Calculated properties

At the SOGGA level, the (10-11) surface of HfNi6Si6 [P6/mmm] (3.7 Å film) shows an electron work function of 4.92 eV.
At the DFT-LDA level, Bi substituting for Se in a sheet of Ga2SeS (1 in 8) (remark: doubtful) shows an electron work function of 5.62 eV.
According to vdW-DF3-opt1, the (010) facet of MoW2Ta [Immm] (film 8.9 angstroms in thickness) has an electron work function of 4.80 eV.
At the HISS level, the (10-10) facet of In3AuNi2Y3 [P-62m] (film 19.5 angstroms in thickness) shows an electron work function of 3.51 eV.
According to HSE06 hybrid DFT, the (11-20) facet of PtGdP [P-6m2] (film 6.2 angstroms in thickness) has an electron work function of 3.99 eV.
At the r2SCAN+SOC level, the (100) facet of SnIn5Au3 [Imm2] (film 9.2 angstroms in thickness) shows an electron work function of 4.37 eV.
At the DFT (PBEsol) level, the (110) facet of InPdPtY [F-43m] (film 11.8 angstroms in thickness) shows an electron work function of 3.70 eV.
At the HSE06 hybrid DFT level, N substituting for S in a sheet of TaS2 (tantalum disulphide) (4.17% N doping) shows an electron work function of 5.44 eV.
According to HISS, the (010) surface of WAlO4 [P21/c] (6.8 Å film) has an electron work function of 4.83 eV.
At the HSE06 hybrid DFT level, the (001) facet of Sc3Se2S [Immm] (film 11.4 angstroms in thickness) shows an electron work function of 3.03 eV.
According to HSEsol, the (110) facet of PtRh4Ti5 [P4/mmm] (film 4.1 angstroms in thickness) has an electron work function of 4.26 eV.
According to PBEsol+D3(BJ), the (110) surface of LaUAs2 [P4/mmm] (8.8 Å film) has an electron work function of 3.36 eV.
According to DFT (PBEsol), a (110) film of Co2Pt (about 7 Å thick ({100} on the underlying cubic axes), with Rh for the outermost Co) has an electron work function of 5.33 eV.
According to HSE06 hybrid DFT, the (11-20) surface of BaPtGa2 [R-3m] (6.4 Å film) has an electron work function of 3.33 eV.
At the HSE06 hybrid DFT level, the (001) facet of Mo2Hf2C3 [C2/m] (film 15.6 angstroms in thickness) shows an electron work function of 3.91 eV.
At the HSE06 hybrid DFT level, a (110) slab of Zn2Pt3V (~8 Å slab cut parallel to {110} of the tetragonal parent structure, with Pd occupying the outermost Pt sites) shows an electron work function of 4.43 eV.
According to r2SCAN meta-GGA, the (010) facet of NiTa2Ge [P2_1/m] (film 7.2 angstroms in thickness) has an electron work function of 4.36 eV.
At the r2SCAN meta-GGA level, a (0001) slab of Cu3YMg3 (thickness t ≈ 9 Å (ordered-cell indices), Zn substitution at the outermost Mg sites) shows an electron work function of 3.86 eV.
At the DFT (PBEsol) level, the (10-10) facet of FeMn3Hf2 [P6_3/mmc] (film 4.2 angstroms in thickness) shows an electron work function of 3.84 eV.
At the r2SCAN+D4 level, the (100) facet of AlZn2Cu [I4/mmm] (film 3.8 angstroms in thickness) shows an electron work function of 4.23 eV.
According to HSE06 hybrid DFT, the (010) surface of FeCo6Ga3 [P21/m] (6.0 Å film) has an electron work function of 4.47 eV.
According to r2SCAN meta-GGA, the (110) facet of Rh3Ru [P4/mmm] (film 3.8 angstroms in thickness) has an electron work function of 5.10 eV.
According to r2SCAN meta-GGA, the (001) facet of PtRu6Ta5 [Immm] (film 12.7 angstroms in thickness) has an electron work function of 4.74 eV.
According to r2SCAN meta-GGA, the (110) surface of Pt2Ni3Al5 [P2/m] (8.2 Å film) has an electron work function of 4.57 eV.
At the HISS+SOC level, the (100) facet of GaCuAu4 [Cmmm] (film 8.3 angstroms in thickness) shows an electron work function of 4.85 eV.
At the r2SCAN meta-GGA level, the (110) facet of VB (vanadium monoboride) [I4_1/amd] (film 6.3 angstroms in thickness) shows an electron work function of 4.64 eV.
According to vdW-DF-cx, the (100) facet of SnNi2LaP [P4/nmm] (film 8.5 angstroms in thickness) has an electron work function of 3.71 eV.
At the rMS-RPBEl level, the (0001) facet of Mo3V4 [R-3m] (film 18.6 angstroms in thickness) shows an electron work function of 3.71 eV.
According to HSE06 hybrid DFT, the (11-20) facet of Ga3ZnY2 [P3m1] (film 6.5 angstroms in thickness) has an electron work function of 4.02 eV.
At the HSE06 hybrid DFT level, the (100) facet of Nb4Ta2CN5 [C2/m] (film 11.3 angstroms in thickness) shows an electron work function of 3.64 eV.
At the HSE12 level, the (100) facet of Au5MgSr [I-4m2] (film 14.3 angstroms in thickness) shows an electron work function of 4.30 eV.
At the HSE06 hybrid DFT level, the (100) facet of B19 AuTi martensite (film 18.4 angstroms in thickness) shows an electron work function of 4.23 eV.